DFT results

Mg2Hf2As3P (Pm) by PET-OMat-S (machine-learned potential) → shear modulus (Hill average) 45.86 GPa, Young's modulus (Hill average) 115.8 GPa, highest zone-centre vibration of the computed cell 264.5 cm⁻¹, energy of mixing from MgHfAs2 and MgHfP2 in the R-3m structure 3.794 meV/atom, Poisson's ratio (Hill average) 0.262, longitudinal speed of sound in a polycrystal 4.592 km/s
CaMgH2N2 (Pnnm) by PET-OMat-S (machine-learned potential) → shear modulus (Hill average) 49.37 GPa, Young's modulus (Hill average) 124.7 GPa, highest zone-centre vibration of the computed cell 3179 cm⁻¹, Poisson's ratio (Hill average) 0.263, longitudinal speed of sound in a polycrystal 7.519 km/s, transverse speed of sound in a polycrystal 4.266 km/s